Calculated properties

According to PBE0-D3(BJ)//ωB97X-D3(BJ), the gas-phase dissociative electron attachment e⁻ + Zn(iBu) → Zn + iBu⁻ (remark: not checked against measurements) has a thermochemical threshold energy at 0 K of 0.63 eV.
At the B2GP-PLYP-D3(BJ)//ωB97X-D3(BJ) level, the gas-phase dissociative ionization e⁻ + NbEtF4 → NbEtF3 + F⁺ + 2 e⁻ (remark: not checked against measurements) shows a thermochemical threshold energy at 0 K of 22.75 eV.
According to PBE0-D3(BJ)//ωB97X-D3(BJ), the gas-phase dissociative ionization e⁻ + AuMe3(PMe3) → AuMe2(PMe3)⁺ + CH3 + 2 e⁻ (remark: not checked against measurements) has a thermochemical threshold energy at 0 K of 8.18 eV.
At the PBE0-D3(BJ)//ωB97X-D3(BJ) level, the gas-phase dissociative ionization e⁻ + InMe2(OCH2CF3) → InMe2⁺ + OCH2CF3 + 2 e⁻ (remark: not checked against measurements) shows a thermochemical threshold energy at 0 K of 9.30 eV.
According to r2SCAN-D4//ωB97X-D3(BJ), the appearance of Cl⁺ from gaseous Sc(SiH₃)Cl₂ under electron impact (co-products: Sc(SiH₃)Cl + 2 e⁻) (remark: not checked against measurements) has a thermochemical threshold energy at 0 K of 18.39 eV.
According to B2GP-PLYP-D3(BJ)//ωB97X-D3(BJ), the gas-phase dissociative ionization e⁻ + AlMe3(NHMe2) → AlMe2(NHMe2) + CH3⁺ + 2 e⁻ (remark: not checked against measurements) has a thermochemical threshold energy at 0 K of 13.39 eV.
According to ωB97M-V//ωB97X-D3(BJ), the capture of a free electron by vapor-phase ZrH₃(SH) with dissociation to ZrH₃⁻ + SH (remark: not checked against measurements; a ground state's spin is unsure) has a thermochemical threshold energy at 0 K of 3.28 eV.
At the B2GP-PLYP-D3(BJ)//ωB97X-D3(BJ) level, the gas-phase dissociative electron attachment e⁻ + B(iPr)Cl2 → B(iPr)Cl + Cl⁻ (remark: not checked against measurements) shows a thermochemical threshold energy at 0 K of 1.64 eV.